{"compound": "V2MoRu3", "space_group": "P4/mmm", "method": "PBEsol", "elastic constant C33 [GPa]": 368.5, "elastic constant C44 [GPa]": 107.0, "νH": 0.348, "polycrystalline longitudinal sound velocity [km/s]": 6.313, "polycrystalline shear wave velocity [km/s]": 3.045, "Debye temperature ΘD from the average sound velocity [K]": 427.0}
{"compound": "Mn2GeI6", "space_group": "P-31m", "method": "r2SCAN+rVV10", "remark": "not the ground state; doubtful", "electron effective mass [mₑ]": 2.26}
{"compound": "TaB2", "space_group": "P-3m1", "system": "tantalum-site copper (Cu_Ta), 1 out of 18", "method": "optB88-vdW", "remark": "doubtful: it includes the strain energy of another functional's geometry", "energy of substitution [eV]": 2.04}
{"compound": "CsCl-type NpAs", "space_group": "Pm-3m", "method": "PBEsol", "N(E) within ~0.4 eV of EF [states/eV per atom]": 2.421, "near-EF spin polarization [%]": 90.17, "isotropic shear modulus μ (Hill approximation) [GPa]": 28.99, "Young's modulus (Voigt–Reuss–Hill average) [GPa]": 79.68, "elastic constant C11 [GPa]": 155.3, "elastic constant C12 [GPa]": 80.91}